First-principles data

formula & space group & theory & E$_{form}$ [eV/atom] \\
\hline
Pt$_3$Ga$_2$Si$_4$ & Imm2, orthorhombic & r2SCAN & -0.5 \\